Computed values

| formula | space group | system | theory | remark | result |
|---|---|---|---|---|---|
| Y2NBi | P4/nmm, no. 129 | - | r2SCAN | - | E_f -1.52 eV per atom |
| VCu3O6 | Cmc21 | - | HSE06 | - | magnetization M 0.20 μB/atom |
| Cu9Al2In | Immm, no. 71 | - | LDA | doubtful: it includes the strain energy of another functional's geometry | enthalpy of mixing ΔH_mix from the Fm-3m end members Cu3Al and Cu3In 1.630 meV atom⁻¹ |
| NaCl-type gallium telluride | - | substitutional Se on the Te site (SeTe), 1 of 16 replaced | LDA | - | DOS within ~0.4 eV of EF 0.367 states/eV per atom |
| AsSeCl | C2/m, no. 12 | 2D slab, 2 layers thick | HSE12 | - | VBM depth below vacuum 6.57 eV |
| 4H-germanium | P63/mmc, no. 194 | Cl at a substitutional site (ClGe) (site 2 of 2), 1 of 72 replaced | HSE06 | doubtful: it includes the strain energy of another functional's geometry | substitutional energy 2.41 eV |
| Ti3Al7 | C2/m | (110) surface, 3.7 Å film | LDA | doubtful: it includes the strain energy of another functional's geometry | surface energy γ 2.01 J/m2 |
| In4BiTe2 | I41/amd, no. 141 | - | HSE06 | - | computed HOMO-LUMO energy gap ΔEHL 0.000 eV |
| LaInAl | Pnma, no. 62 | - | r2SCAN | - | DOS within ~0.4 eV of EF 0.639 states/eV per atom |
| AsSe2 | C2/m | sheet, 3 layers | PBEsol+D3 | - | EA 4.35 eV |
| Ba5SrZrO8 | Immm, no. 71 | - | r2SCAN | doubtful | harmonic average of the effective mass of holes over crystal directions 0.994 m_e |
| Ti2WGe2 | P4/mbm | neutral Ti vacancy, 30-atom cell | r2SCAN | - | DOS within ~0.4 eV of EF 0.454 states/eV per atom |